compound; space group; system; theory; remark; result
CuRhTe4; P2_1/c; (20-1) slab; r2SCAN meta-GGA; -; work function 4.97 eV
Sc2GeTe4; C2/m; As(Te); a hydrogen-like model (on r2SCAN+rVV10's band mass); a hydrogen-like estimate; "defect's acceptor level, above the valence-band top 0.00 eV; defect's deepest level, from the nearer band edge 0.00 eV"
Be26FeSe27; F-43m; -; r2SCAN meta-GGA; -; calculated band gap 0.85 eV
Ca3MgSn3; C2/m; -; r2SCAN+rVV10; -; "elongation of the equilibrium shape 1.03; flatness of the equilibrium shape 1.404; share of the equilibrium shape on its main form of face 22 %; mean surface energy of the equilibrium shape 0.74 J/m²; formation energy of a 5 nm particle -0.516 eV per atom; sphericity of the equilibrium shape 0.93"
HfZr5N4; C2/m; interstitial Be; r2SCAN meta-GGA; -; "binding energy of one added Be atom -0.58 eV; volume that one added Be atom takes up 8.9 Å³; change of the cell's net moment with one Be atom added 0.00 μB"
BaMn2Fe4O11; Cc; (010) surface; r2SCAN+U; -; ionization energy 5.62 eV
MgAlCrS4; Imma; (001) surface; r2SCAN meta-GGA; may be polar; surface energy 0.96 J/m2
TaMnRu2; Fm-3m; -; r2SCAN meta-GGA; -; "largest atomic moment 3.83 μB; magnetisation 0.00 T; size of the spin polarisation at Fermi level 0.00 %; lead of parallel spins over the best other order -6 meV per magnetic atom"